Within HSE06, C6H8Ag5N3O11S2 (space group C2/m) is found to have a calculated minimum direct band gap of 3.41 eV and a bandgap calculated with spin–orbit coupling (SOC) of 3.35 eV.
Within r2SCAN+rVV10, tetragonal Ba2Eu2Sb2O (space group I4/mmm) is found to have an electric field gradient V_zz at Ba of 0.68 ×10²¹ V/m², a Ba quadrupolar asymmetry parameter η_Q of 0.00, an absolute value of eQV_zz/h at the barium nucleus of 3.86 MHz, a frequency of the uppermost Ba NQR line of 1.93 MHz, an electric field gradient V_zz at Eu of -19.3 ×10²¹ V/m² and a Eu quadrupolar asymmetry parameter η_Q of 0.06.
trigonal Tl3Fe2PaO6 (space group P-3m1) was studied in HSE06, where its calculated minimum direct band gap equals 2.44 eV and its bandgap calculated with spin–orbit coupling (SOC) equals 2.21 eV.
Within HSE06, hexagonal MgCuBi (space group P63mc) is found to have a calculated electronic band gap of 0.00 eV.